Computed values

## CaTi2O5 [Cmcm]
HSE06, on the structure from r²SCAN results
ion-clamped dielectric constant from the HSE06 hybrid functional: 4.63

## YMoN3 [C2/c]
HSE06, on the structure from r²SCAN results
ion-clamped dielectric constant from the HSE06 hybrid functional: 6.69

## BiGaO3 [Pcca]
HSE06, on the structure from r²SCANh results
ion-clamped dielectric constant from the HSE06 hybrid functional: 4.49

## WO3 [P21/c]
HSE06, on the structure from r²SCANh results
ion-clamped dielectric constant from the HSE06 hybrid functional: 4.83
measured: WO3 (phase not stated): electronic permittivity 5 (298 K, evaporated film)

## CaAs2O6 [P-31m]
HSE06, on the structure from r²SCAN results
ion-clamped dielectric constant from the HSE06 hybrid functional: 3.24

## ScInSe3 [Cmc21]
HSE06, on the structure from r²SCAN+rVV10 results
ion-clamped dielectric constant from the HSE06 hybrid functional: 7.53

## BaTi5O11 [P21/c]
HSE06, on the structure from r²SCANh results
ion-clamped dielectric constant from the HSE06 hybrid functional: 4.90

## PbTi2O6 [P-31m]
HSE06, on the structure from B3LYP results
ion-clamped dielectric constant from the HSE06 hybrid functional: 5.94